{"formula": "β-Ga2O3", "sg": "C2/m", "case": "Be–Hf complex (BeGa–HfGa), defect charge 0, Ga_6c and Ga_4c sites, C1 point symmetry", "xc": "RPBE at r²SCAN's lattice", "average distance between the defect Be atom and 2 neighboring O atoms [angstrom]": 1.648}